First-principles data

| formula | symmetry | theory | rms displacement at 298 K (B, a) [Å] | rms displacement at 298 K (B, b) [Å] | rms displacement at 298 K (B, c) [Å] | rms displacement at 298 K (O, a) [Å] | rms displacement at 298 K (O, b) [Å] | rms displacement at 298 K (O, c) [Å] |
|---|---|---|---|---|---|---|---|---|
| PbFeO<sub>4</sub>B | Pnma | r²SCAN+U | 0.092 | 0.072 | 0.085 | 0.111 | 0.075 | 0.095 |